Calculated properties

When molybdenum atoms randomly occupying scandium lattice sites in Al₃Sc (Pm3̄m, cubic) (2.9 defects per 100 lattice sites, i.e. 12% of the Sc sublattice) is calculated with DFT-PBEsol, the shortest Mo–Mo distance is 4.31 angstrom, the shortest Mo–Sc distance is 3.86 angstrom, the shortest Mo–Al distance is 2.65 angstrom, the shortest Sc–Sc distance is 3.99 angstrom, the shortest Sc–Al distance is 2.82 angstrom and the shortest Al–Al distance is 2.68 angstrom.